We ran rev-vdW-DF2 on the band of the bend of OH bonded to Si (mixed with the motion of the slab's own bonds; the 3rd highest in wavenumber of 3 such; one mode per cell) at the reacting site before the step O-H* + Hf(NEtMe)4 → O-Hf(NEtMe)3* + HNEtMe on a-SiO2 (4.1 OH/nm²) (A_cell = 1.5 nm²) (remark: not checked against measurements; one small patch, and a learned potential made the glass; less sure, as it couples to atoms that were held) and found that its infrared intensity (per cell, field normal to the surface) is 15 km/mol.